Simulation summary

When Mg3Al2O6 (R3m) is calculated with GAM, the average ε∞ is 2.986, the n∞ (orientational average) is 1.728 and the Δn (ne − no) is -0.023.